- FrCsPb₂F₆ (Fm3̄m), ε_biax = -2.4% in the (111) plane: DFT-HSE06 (remark: without LO-TO splitting) highest Γ-point phonon frequency 425 1/cm
- KAlS2 (R-3m): DFT-PBEsol electron effective mass 0.40 m₀
- CuAgIn₄Sn₄ (Amm2): DFT-PBEsol formation energy from the elements 0.04 eV atom⁻¹
- Hf2Zr2TiCrN6 (C2): PET-OMat-S (machine-learned potential) (remark: not the ground state) V/N 11.1 Å^3/atom
- ScInAl2N4 (C2/m): DFT-PBEsol bulk modulus K 223 GPa
- Nb₆Cr (C2/m): DFT-PBEsol V/N 16.6 Å^3/atom
- Zr₃S₂Se₄ (R3): r²SCAN+D3(BJ) hole eff. mass (directional harmonic avg.) 0.643 m₀
- NaLuO2 (P63/mmc), +2% uniaxial strain along [1-100]: DFT-r2SCAN calculated electronic band gap 3.99 eV